Simulation summary

the reaction ScCp3(g) + 1/2 Si2Cl6(g) + 3 H2(g) → ScSi(s) + 3 CpH(g) + 3 HCl(g) was studied in ωB97M(2) with measured sublimation enthalpies and rev-vdW-DF2's formation energy of the solid (remark: the same calculation in ωB97M-V missed its lab check), where its ΔH_r at 298 K equals 3.89 eV.
the product complex of the gas-phase protolysis Ta((CH3)3CN)(N(CH3)2)3 + N2H4 → Ta((CH3)3CN)(N(CH3)2)2(NH2NH) + HN(CH3)2 (spin multiplicity 1) was studied in ωB97X-D3(BJ), where its Ta-N bond length (bond that breaks during the reaction) equals 2.44 Å, its bond order (Mayer) of the Ta–N bond broken on going from reactants to products equals 0.27, its H-N bond length (bond that breaks during the reaction) equals 2.74 Å, its bond order (Mayer) of the H–N bond broken on going from reactants to products equals 0.00, its d(Ta–N) for the bond formed by the reaction equals 2.09 Å and its Mayer bond index of the Ta-N bond that the reaction creates equals 1.20.
Within HSE06 at r²SCAN's lattice, the phosphorus–gallium complex (P_C–Ga_Si) in 4H-SiC (4H polytype, charge state 0, point group Cs) is found to have a mean separation of the defect's phosphorus atom from 3 neighbouring silicon atoms of 2.126 Å.
An O atom (bonded to 3 In and 1 Ga at 1.99 to 2.23 Å) in InGaZnO4 quenched into the amorphous state at 3 K ps⁻¹ (defect-free, melt-quenched sample 6) was studied in r²SCAN with semicore states (remark: such values missed their lab check; a learned potential made the glass), where its C_Q (e²qQ/h) of ¹⁷O equals 2.55 MHz.